[r²SCAN] InZn in Cmcm: modulus of rigidity = 21 GPa, Young's modulus (Y) = 54 GPa